Calculated properties

Crystal, System, Functional, Remark, Result
low-density non-crystalline InGaZnO4 (mass density 5.53 g/cm³), "O atom (bonded to 1 Ga and 3 Zn; 2.91 Å from the defect) at an O vacancy holding one H (charge +1; as H on metal; the missing O was bonded to 1 In and 2 Zn; nearest metals Zn at 1.5 Å, Zn at 1.6 Å, In at 2.5 Å, Ga at 2.9 Å and Zn at 3.4 Å)", r2SCAN meta-GGA, "not checked against measurements; a learned potential made the glass; without the cell's charged background, about 0.2 eV higher per unit of positive charge; with the core hole its sign may differ", "initial-state O 1s binding energy relative to the average for oxygen in the defect-free film 0.29 eV; ΔEB(O 1s, initial state) with respect to the same site in the defect-free cell -0.20 eV"
amorphous indium zinc oxide with an atomic In:Zn ratio of 1:2, "O atom (bonded to 1 In and 3 Zn at 1.99 to 2.20 Å) (the higher in coupling of 2 such), quenched, defect-free, sample ID 1", LAK on r²SCAN geometries, "such values missed their lab check; a learned potential made the glass; the sign means little, as η is near 1", ¹⁷O quadrupolar coupling constant C_Q -2.47 MHz